We ran PBE on the (11-20) surface plane of CdPbTe2 (R-3m, rhombohedral) (4.5 Å thick film) and found that its surface energy γ is 0.11 J m-2.
When the (110) surface plane of rock-salt barium selenide (Fm-3m, cubic) (9.3 Å thick film) is calculated with PBE (remark: doubtful: it includes the strain energy of another functional's geometry), the surface energy γ is 0.57 J m-2.